First-principles data

trigonal InGa2AsSb2 (11-20) surface (P3m1, #156), 8.8 Å film
functional: SevenNet-l3i5 (machine-learned potential)
surface energy: 0.32 J/m²

orthorhombic ordered PtGe0.5Si0.5 (Pmn2_1, #31)
functional: PBEsol
energy of formation: -0.62 eV per atom